Calculated properties

Crystal; Symmetry; Case; Functional; Remark; Result
amorphous 1:4:1 indium-gallium-zinc oxide; -; Ga atom (bonded to 4 O at 1.82 to 1.88 Å) (the lower in coupling of 2 such), pristine structure from quench run 8; LAK on r2SCAN geometries; "such values missed their lab check; a learned potential made the glass"; ⁷¹Ga NMR quadrupolar coupling parameter C_Q 11.3 MHz
amorphous 2:3:1 indium-gallium-zinc oxide; -; In atom (bonded to 5 O at 2.08 to 2.18 Å), pristine structure from quench run 7; r2SCAN with semicore states; "such values missed their lab check, which had only other elements; a learned potential made the glass"; C_Q (e²qQ/h) of ¹¹⁵In 268 MHz
polar Pca2₁ phase of ZrO2 doped with N on 3.12% of anion sites and compensated by vacancies on 1.56% of O sites; -; (001) film, in-plane strain -2% (biaxial), Zr32O61N2 cell, uniform P → −P path via the tetragonal structure; r2SCAN+rVV10; "this method missed its lab check; real films switch at far lower fields"; "intrinsic coercive field from the maximum slope of the switching path, forward 8.8 MV/cm; theoretical intrinsic coercivity from the steepest slope of the polarization-reversal path, backward 6.9 MV/cm"
ferroelectric orthorhombic hafnium dioxide; -; complex formed by an oxygen vacancy and a substitutional fluorine impurity at the oxygen site, charge 0, spin 1/2, on the O site with 3 Hf at a mean 2.10 Å and the O site with 4 Hf at a mean 2.18 Å, about C1 symmetry, nucleus: Hf with 6 O at 2.06 to 2.22 Å, 3.25 Å from the atom with the most spin; HSE06 hybrid DFT; the electron may be partly the host's own; "net spin within the atom's Voronoi cell 0.113 electrons; integrated p spin density inside the atomic PAW sphere 0.002 electrons; d-orbital spin population in the atom's PAW sphere 0.076 electrons"
Ti at the coincidence interface of Ir(111) with Ti(0001); -; one solute atom per 1.02 nm², matched at 16:13 surface cells, rotated by 13.9°, Ti strained by 2.7% and 2.7%; RPBE; "not checked against measurements; an idealized interface, with no sites tried inside the Ti; the interface's composition is only metastable"; min E_seg vs. substitutional solute in bulk Ir (E_seg < 0: segregation favored) 0.17 eV
O-vacancy defect in an a-In-Zn-O film composition of In:Zn = 2:1 (atomic); -; model 3 (168 atoms/cell), Fermi level at E_C, reservoir ½O2; HISS; "a learned potential made the glass; not checked against measurements; corrected for the glass's own relaxation"; E_f at the most stable site (q = +2) 2.03 eV
clean anatase-TiO2(101) slab; -; "surface O atom (bonded to 2 Ti, and to Si of the adsorbate; 0.1 Å above the adsorbate-free surface's top heavy atom) beside reacted SiH2Cl2 (split into ClH2Si (on O and Ti) and Cl (on Ti)), coverage 0.86 × 10¹⁴ cm⁻²"; HSE06 ΔSCF on r2SCAN+rVV10 geometries; "its lab check passed, but had no case like this; other products may be lower"; "E_B(O 1s) (adsorbate-free surface E_vac = 0, calibrated to one experimental line) 536.73 eV; ΔBE(O 1s) vs. the substrate peak 1.08 eV"
amorphous 3:1:2 indium-gallium-zinc oxide; -; "Ga atom (with a share of the trapped electrons; neighbours O at 1.88, 1.90 and 1.93 Å; nearest metal Zn at 2.41 Å; 2.97 Å from the defect) at interstitial H (charge -1; as a hydroxyl; nearest metals Ga at 2.3 Å, In at 2.6 Å, In at 2.8 Å, In at 2.8 Å and Ga at 3.0 Å)"; r2SCAN ΔSCF; "not checked against measurements; a learned potential made the glass; it may ionize in a larger cell; metals trap two of the electrons, and in HSE06 such forms are almost never as stable as charge +1; without the cell's charged background, about 0.2 eV higher per unit of positive charge"; Ga 2p chemical shift in binding energy, referenced to the average of all Ga sites in the defect-free film -0.76 eV
reaction SiH3N(CH3)2* → N(CH3)2* + SiH3* on Ni-terminated δ-Ni2Si(100) (axes b < a < c) precovered with 22.9 Ni per nm²; -; supercell area of 1.05 nm²; optB88-vdW//rev-vdW-DF2; "the same calculation in rev-vdW-DF2 missed its lab check on clean surfaces' barriers; a pose with a barely broken bond is lower; an adsorbed state may be short-lived; it may split as it lands"; E_TS − E_IS, with the adsorbed reactant as initial state 1.24 eV
non-crystalline ZnSnO3; -; reaction Zn-O + HCl → Zn-Cl + H-O of one molecule with one Zn-O bond, single 2.01 Å bond chosen for low E_TS, 4 O around the attacked Zn, 2 Sn and 1 Zn around the leaving O, whose other bonds make 98° and 132° with this one; PBE0-D3(BJ) on r2SCAN+rVV10 geometries; "a learned potential made the glass; the molecule falls apart with no barrier"; calculated zone-center band gap of the reacted supercell 3.07 eV
gallium-doped Hf0.25Zr0.75O2 in the polar Pca2_1 phase, Ga on 12.5% of cation sites with compensating V_O on 3.12% of O sites; -; no applied stress, one quasirandom Zr21Hf7Ga4O62 supercell, lowest-energy route found for polarity inversion of 32 f.u., path unconstrained; DFT (PBEsol); "not checked against measurements; the polar phase is strongly distorted"; polarization reversal barrier 65.6 meV per formula unit
gaseous IrO; -; name: iridium monoxide; binary-encounter-Bethe (BEB) theory on G0W0 levels//ωB97X-D3(BJ); "not checked against measurements; a ground state's spin is unsure"; "peak value of the total electron ionisation cross-section Q_ion 8.83 Å²; E(σ_max) for electron-impact ionization 74 eV"
a single Nb adatom on Au(111); -; -; r2SCAN+rVV10; "this method missed its lab check on barriers; the adatom is metastable, as it's lower once it enters or rearranges the surface"; "hopping diffusion barrier E_hop along the lowest-barrier direction 0.031 eV; exchange diffusion barrier with a surface atom 0.253 eV"
Cu3Al; Pmmn, #59; complex formed by an aluminum vacancy and interstitial oxygen, axes labelled so that a is shorter than b; DFT (PBEsol); "not checked against measurements; a lower pair with a displaced host atom isn't counted; only metastable, as the same atoms are lower as a pair"; "E_f − E_f,min for O sites, Cu-rich limit bounded by zero native defect formation energy 0.89 eV; E_f − E_f,min for O sites, Al-rich limit bounded by zero native defect formation energy 1.53 eV; defect formation energy relative to the lowest-energy O site, with chemical potentials halfway between their extremes 1.18 eV"
zero-bias junction of FE Hf0.5Zr0.5O2(001) (Pca2_1) with N-terminated ZrN(111) on both sides; -; film 8 cation planes thick, ordered alloy, rock-salt ZrN strained in-plane to the film, abrupt one-domain model, polarization measured against cubic fluorite, counting planes from the interface the polarization points away from; r2SCAN+rVV10; "not checked against measurements; the electrode is strained by up to 6.7%; an electrode reconstructed"; "average cation charge from Bader analysis in cation layer 1 2.62 e; average cation charge from Bader analysis in cation layer 2 2.67 e; average cation charge from Bader analysis in cation layer 3 2.66 e; average cation charge from Bader analysis in cation layer 4 2.67 e; average cation charge from Bader analysis in cation layer 5 2.67 e; average cation charge from Bader analysis in cation layer 6 2.66 e"
reaction MoCp(CO)(NO)* → MoCp(NO)* + CO* on Mo(321); -; -; rev-vdW-DF2; this method missed its lab check; E_TS − E_IS, with the adsorbed reactant as initial state 0.58 eV
short-circuited Mo(110)/wurtzite Al0.67Sc0.33N(0001)/Mo(110) capacitor; -; 8 cation planes thick, ordered alloy with zigzag chains of the rarer cation, bcc Mo strained to fit the film, abrupt single-domain model, with W in place of the metal of the electrode's first plane at its top interface, at the top electrode; PBEsol with a finer k-mesh on r2SCAN+rVV10 geometries; "the same calculation in r2SCAN+rVV10 missed its lab check; includes any change in the interface's bonding"; change in electron Schottky barrier height on polarization reversal (P away from minus toward the electrode) -0.45 eV
gas-phase dissociative ionization e⁻ + MgCp(iPr) → Mg(iPr)⁺ + Cp + 2 e⁻; -; -; CCSD(T)//ωB97X-D3(BJ); not checked against measurements; thermochemical threshold at 0 K 9.94 eV
CuAu-I ordered In0.5Ga0.5As; -; complex formed by interstitial hydrogen and a substitutional silicon impurity at the indium site, In and Ga in alternate (001) planes (the real alloy is mostly random), charge 0, atom: As with 1 Si at 2.39 Å, 2 Ga at 2.51 to 2.52 Å and 1 In at 2.65 Å, 2.4 Å from the defect; PBEsol ΔSCF on r2SCAN geometries; "such values missed their lab check; one k-point can split like atoms by about 0.3 eV"; As 3d core-electron binding energy shift (ΔCEBE) relative to the pristine lattice 0.23 eV
SiO2(101) surface in the α-cristobalite phase with a silanol number of 4.9 OH/nm² (single silanols); -; "etch step (*O)3SiF + HF(g) + H2O(g) → (*O)2SiF2 + *OH + H2O(g) (HF breaking the Si-O back bond, with H2O as the proton's relay; biaxially strained by -4%), cell area 1.50 nm²"; rev-vdW-DF2//r2SCAN+rVV10; not checked against measurements; "energy change on co-adsorbing the two unreacted molecules (negative means bound) -1.21 eV; energy of reaction for infinitely separated reactants and products 0.24 eV; reaction energy from separated reactants to separated products at the most favorable site found -0.42 eV; E(adsorbed products) − E(separated reactants) -0.08 eV"
wurtzite-structure ZnO containing 16.7 at.% sodium and 16.7 at.% yttrium relative to total cations; -; zero stress, single Zn32Na8Y8O48 SQS, homogeneous polarization switching via the nonpolar h-BN-like phase; DFT (PBEsol); not checked against measurements; "polarization reversal barrier 44.9 meV per formula unit; total energy change on polarization reversal with the dopant configuration frozen -8.1 meV per formula unit; spontaneous polarisation along c, taken as half the switched charge 65.4 μC cm⁻²"
the reaction CH3* → CH2* + H* on Al-terminated NiAl(100); -; -; r2SCAN+rVV10//rev-vdW-DF2; not checked against measurements; reaction energy with each species adsorbed separately -0.18 eV
wurtzite gallium(III) nitride; P63mc, #186; complex formed by a substitutional indium impurity at the gallium site and a substitutional fluorine impurity at the nitrogen site, charge +1, spin 1/2, about Cs symmetry, nucleus: Ga with 4 N at 1.93 to 1.95 Å, 3.26 Å from the atom with the most spin, mean of 2 alike; DD-PBE0 on HSE06 geometries; "this charge is never the stable one; the isotropic part lacks core polarization"; "gallium-69 contact hyperfine constant 33.7 MHz; ⁶⁹Ga anisotropic hyperfine parameter b (A∥ = a + 2b) 2.16 MHz"
otherwise H-terminated Ge(110); -; "band of the Si-H stretch of SiH bonded to Ge (mixed with the Ge-H stretch of GeH bonded to three Ge; one mode per cell) at the reacting site after the step SiH3* → SiH* + H2(g) (at two bonded surface atoms (Ge-SiH3 and Ge-H)), 1.4 nm² surface cell"; r2SCAN+rVV10; "not checked against measurements; the product may have lower forms"; IR intensity per cell from the dynamic dipole normal to the surface 0.2 km/mol
non-crystalline Y2O3; -; one H2 molecule, at one cell's bottleneck, in a ring of 3 Y and 3 O atoms, centred 1.81 Å from the nearest atom of the undisturbed glass, closest contact H to Y 2.10 Å; r2SCAN+rVV10; "not checked against measurements; a learned potential made the glass; for the intact gas, which may also react with the glass"; "activation energy for permeation, from the gas phase to the top of the easiest path through the glass 1.55 eV; migration energy E_m (deepest site to the peak of the lowest-barrier path across the glass) 1.48 eV; zero-point energy correction to the permeation barrier 0.22 eV"
interstitial O defect near the a-Al2O3/β-Ga2O3 interface with (-201) orientation; -; 4.2 Å into the β-Ga2O3 from interface 1, bonded to 2 O at charge +2, bonded to 3 Ga at charge -2; TASK; "one site in one model; its depth differs with its charge; the same calculation in HSE06 missed its lab check"; (+1/0) charge transition level above the VBM of β-Ga2O3 0.76 eV
perovskite SrZrO3 supercell of 8 formula units with 1 Zr replaced by Sr and 1 O removed; -; most stable configuration found, fully relaxed, P1 symmetry, pseudocubic a ≤ b ≤ c, clamped single-domain values at 0 K; r2SCAN+rVV10 with PBEsol's Born charges and ε∞; "this method missed its lab check; the cell is polar, so this may be a frozen ferroelectric's response"; "smallest principal static dielectric constant ε_s,min 29.2; second-largest principal static dielectric constant 31.7; largest principal static dielectric constant 35.3"
ordered Mg0.5Zn0.5O; Pmc21, #26; substitutional potassium impurity at the magnesium site, chemically ordered alloy; HSE06 hybrid DFT; "the host's gap may be too narrow; not checked against measurements"; "transition level ε(+/0) measured from the VBM 0.47 eV; transition level ε(+/0) measured down from the CBM 3.40 eV; transition level ε(0/-) measured from the VBM 0.92 eV; transition level ε(0/-) measured down from the CBM 2.94 eV"
amorphous 4:1:1 indium-gallium-zinc oxide; -; "O atom (of a hydroxyl; neighbours In at 2.28 Å (which has 6 O), In at 2.41 Å (6 O), In at 2.48 Å (6 O); H at 0.965 Å; 0.97 Å from the defect) at interstitial H (charge +1; as a hydroxyl; nearest metals In at 2.7 Å, Zn at 2.7 Å, Zn at 2.8 Å, In at 2.8 Å and In at 2.9 Å), 1 eV broadening, energies calibrated against the measured ZnO peak"; r2SCAN with half a core hole; "such values missed their lab check; a learned potential made the glass"; "O K-edge onset energy (σ = 0.25 Mb) 532.93 eV; O K-edge absorption centroid position in the 528–548 eV window 539.22 eV; position of the 1st of 3 absorption peaks at the O K edge 534.8 eV; O K-edge NEXAFS peak energy (2nd peak out of 3) 536.3 eV; hν at O K-edge XAS peak 3 of 3 542.2 eV"
tetragonal lead titanium oxide; -; substitutional erbium impurity at the lead site; r2SCAN meta-GGA; -; "number of unpaired non-4f electrons (q = +1) 0.0; number of unpaired non-4f electrons (q = 0) 1"
Ti2CN; I41/amd, #141; interstitial osmium, chemically ordered alloy; optB86b-vdW on r2SCAN geometries; not checked against measurements; solution energy of Os relative to bulk Os 9.93 eV
Cl_O defect in a-In-Zn-O (In/Zn = 1/3); -; at an O site with original bond lengths of 1.98, 2.03 and 2.04 Å (Zn–O) and 2.06 Å (In–O); DD-PBE0; "a learned potential made the glass; not checked against measurements; one site in one model"; Fermi level, counted upwards from the conduction band minimum, at which the ion takes two electrons and parts into a neutral O vacancy and a distant ion (charge +1) 0.22 eV